Simulation summary

| compound | space group | case | theory | result |
|---|---|---|---|---|
| HfTiSe2Te2 | - | sheet, +2.4% uniaxial strain in its plane, at right angles to a shortest lattice vector | PBE | lattice constant a 3.687 Å; lattice constant b 6.709 Å; mean distance to the nearest neighbour 2.687 Å; height between the outermost atoms 3.621 Å; shortest distance from Ti to its first shell of neighbours 2.619 Å; longest distance from Ti to its first shell of neighbours 2.799 Å |
| Nb$_{2}$HfCN$_{2}$ | P3m1 | - | r²SCAN | lattice constant a 3.168 Å; lattice constant c 7.757 Å; density 9.955 g/cm³; mean distance to the nearest neighbour 2.225 Å; shortest distance from C to its first shell of neighbours 2.227 Å; longest distance from C to its first shell of neighbours 2.256 Å |
| HAsTe$_{3}$ | R-3 | - | PBE+D3(BJ) | lattice constant a 7.156 Å; lattice constant c 15.30 Å; density 6.736 g/cm³; mean distance to the nearest neighbour 2.381 Å; shortest distance from As to its first shell of neighbours 2.878 Å; longest distance from As to its first shell of neighbours 2.936 Å |
| Al$_{3}$PAs$_{2}$ | P3m1 | - | PBEsol | lattice constant a 3.967 Å; lattice constant c 9.718 Å; density 3.282 g/cm³; mean distance to the nearest neighbour 2.412 Å; shortest distance from As to its first shell of neighbours 2.441 Å; longest distance from As to its first shell of neighbours 2.458 Å |